Calculated properties

amorphous As17P8Se75
functional: r²SCAN
remark: a learned potential made the glass
static k value: 11.3

amorphous Si26As14Te48S12
functional: r2SCAN+rVV10
remark: a learned potential made the glass
dens.: 4.100 g/cm³
Young's modulus of elasticity: 16.7 GPa
mean coordination: 2.67
mean bond length ⟨d⟩: 2.473 Å
formation energy per atom (E_form): -0.0797 eV/atom

amorphous Sn57Zn25In18 oxide
functional: r2SCAN with HSE06's shift
remark: a learned potential made the glass
RI at 633 nm: 2.075

amorphous Sb38Ge8Te54
functional: r2SCAN with HSE06's shift
remark: a learned potential made the glass
RI at 1550 nm: 5.202